At the r²SCAN level, a H–H defect pair (H<sub>i</sub>–H<sub>i</sub>) in monoclinic HfO<sub>2</sub> (total spin moment of 0 μB in the 0 charge state and 1 μB in the -1 charge state) (remark: one charge is never the lowest (negative U); one charge would lose its carrier to a band; the host also self-traps holes; such energies were too low in their lab check) shows a vertical emission energy if radiative (hole capture at charge -1) of 3.24 eV.